Computed values

Formula; Space group; Method; Incompressibility [GPa]
Co8Ni5; R-3m; r²SCAN; 212